Computed values

| Formula | System | Method | Remark | Mean in-plane stress (positive if tensile) [GPa] |
|---|---|---|---|---|
| Ca-doped SrTiO3 perovskite (4 Ca replacing Sr per 8 f.u.) | one quasi-random cell, (001) film at -2% biaxial strain, space group P42mc | r2SCAN+rVV10 | not checked against measurements; for one orientation of the dopants | -3.8 |